First-principles data

DFT (r2SCAN) predicts that MgAu2Al [P63/mmc] has a Fermi-level density of states g(EF) in the presence of SOC of 0.21 per eV per atom.

DFT (r2SCAN) predicts that Ba2NiPt4Sn3 [P-4m2] has a Fermi-level density of states g(EF) in the presence of SOC of 0.55 per eV per atom.